Computed values

| Compound | Symmetry | Functional | Remark | Mean electron mass [m_e] |
|---|---|---|---|---|
| Ga₃BP₄ | P4̄m2 | LDA | - | 0.31 |
| Pb₃SnSe₂S₂ | C2/m | r2SCAN | doubtful | 0.13 |
| TlCdPCl₆ | P312 | r2SCAN | - | 1.60 |
| ScGe2SbSeS4 | Cm | PBEsol | doubtful | 0.24 |
| Sc₆InAlN₈ | R3m | r2SCAN | - | 0.43 |
| BaSrZnAsSb | Pm | HLE17 | doubtful | 0.29 |
| LaAgO₃ | Ama2 | HLE16 | doubtful | 3.76 |
| Mg2Cd2Zn2Te5Se | C2 | r2SCAN | - | 0.14 |
| In₄Al₃P₆As | Cm | r2SCAN | doubtful | 0.14 |
| MnPtBr6 | R-3 | r2SCAN | not the ground state; doubtful | 1.58 |
| Zn₃HgS₃Se | Pm | r²SCAN+D4 | - | 0.14 |
| BeMg₃SeTe₃ | Cm | r2SCAN | - | 0.28 |